Simulation summary

Crystal, Symmetry, Case, Functional, Remark, ΔHf [eV atom⁻¹], expt.
MoNbS4, "Cm, #8", "free-standing 2D crystal, number of layers: 1", MACE-MPA-0 (machine-learned potential), doubtful: it includes the strain energy of another functional's geometry, -0.93, -
LaSi2NbO8, "I-4m2, #119", -, GGA-PBEsol, -, -2.82, -
Os2LaSi2, "I4/mmm, #139", -, WC, doubtful: it includes the strain energy of another functional's geometry, -0.68, -
wurtzite zinc telluride, -, -, GGA-PBEsol, -, -0.40, ZnTe (F-43m): formation enthalpy -119.3 kJ/mol (298 K)
Cd5STe4, R3m, -, PBE+D3, doubtful: it includes the strain energy of another functional's geometry, -0.40, -
KAu4Sn2, I4/mcm, -, PBE+D3(BJ), doubtful: it includes the strain energy of another functional's geometry, -0.22, -
RbK2AuO, P4/mmm, -, PW91, -, -0.76, -
3R-MoS2, R3m, "sheet, 1 layer", PBE+D3(BJ), -, -0.93, -
hafnium dioxide, "P-3m1, #164", "free-standing 2D crystal, number of layers: 1", PBE+D3(BJ), -, -3.30, -
arsenic(III) selenide, "C2/m, #12", -, r²SCAN, doubtful: it includes the strain energy of another functional's geometry, -0.09, "As2Se3 (phase not stated): formation enthalpy -24.5 kcal/mol, or -0.212 eV/atom (298 K)"
MoSi7C8, "R3m, #160", -, TPSS, doubtful: it includes the strain energy of another functional's geometry, -0.21, -
HfZr3O4S2Te2, P1, -, GGA-PBE, doubtful: it includes the strain energy of another functional's geometry, -2.20, -
Pb6SSe2Te3, C2/m, -, GGA-PBEsol, -, -0.45, -
HgZnMg2STe3, "Pmm2, #25", -, GGA-PBEsol, -, -0.61, -
BiIn2Ni6Sb, "Pmm2, #25", -, r²SCAN, doubtful: it includes the strain energy of another functional's geometry, 0.00, -
MoW3S8, "Imm2, #44", -, r²SCAN, doubtful: it includes the strain energy of another functional's geometry, -0.94, -
Sn3TaSe8, "C2/m, #12", "free-standing 2D crystal, number of layers: 1", r2SCAN+D3(BJ), -, -0.44, -
Al2GaIn2Sb5, "Cm, #8", -, PET-OMat-S (machine-learned potential), -, -0.12, -
strontium magnesium tetrafluoride, "Cmc2_1, #36", -, GGA-PBE, -, -3.69, -
InAg, "C2/m, #12", -, r²SCAN, doubtful: it includes the strain energy of another functional's geometry, 0.02, -
Cu2ClBr, "Pmc2_1, #26", -, LDA, doubtful: it includes the strain energy of another functional's geometry, -0.51, -
Sn2TiO6, "C222, #21", -, GGA-PBE, -, -1.77, -
zinc-blende boron monophosphide, "F-43m, #216", -, GGA-PBE, -, -0.43, "formation enthalpy -115.5 kJ/mol (cubic, 298 K)"
In5Ag4Au2Sn, "Cm, #8", -, PET-MAD-S 1.6 (machine-learned potential), doubtful: it relaxed to a cell whose proportions differ from the given one's by over 8%, -0.03, -